Calculated properties

1. FeS (space group Pnma, #62): PBE density of states within about 0.2 eV of the Fermi level 0.715 states/eV per atom
2. Li, (0001)-oriented slab, ~10 Å thick: r²SCAN density of states within about 0.2 eV of the Fermi level 0.476 states/eV per atom